Computed values

[r²SCAN+rVV10] tantalum-doped tetragonal ZrO2 (P42/nmc), 12.5% of cation sites occupied by Ta, with compensating vacancies on 3.12% of cation sites, stress-free, Zr27Ta4O64 SQS supercell, one configuration: average Bader charge of Ta = 3.03 e, average Bader charge of Zr = 2.70 e, average Bader charge of O = -1.33 e